Sr3Zn3Ga in P-1 / PET-MAD-S 1.6 (machine-learned potential) / formation energy -0.3 eV per atom
NdAl2Ge2 in P-3m1 / TM (remark: doubtful: it includes the strain energy of another functional's geometry) / formation energy -0.5 eV per atom
orthorhombic CrIn$_2$S$_4$ in Imma / GGA-PBEsol / formation energy -0.6 eV per atom
monoclinic Ti$_5$TaN$_6$ in C2/m / SOGGA (remark: doubtful: it includes the strain energy of another functional's geometry) / formation energy -1.8 eV per atom